* NiCrTe₄ (C2/m, no. 12), (100) surface: r2SCAN+rVV10 surface energy 0.2 J/m²
* La₅CeTaN₈ (Immm, no. 71): DFT-r2SCAN calculated band gap 0.4 eV
* Sc2WN4 (Fd-3m): DFT-r2SCAN net moment 0.0 μB per atom
* Cu₁₁Au₇Si₂ (C2, no. 5), (310) surface: DFT-r2SCAN surface energy 1.3 J/m²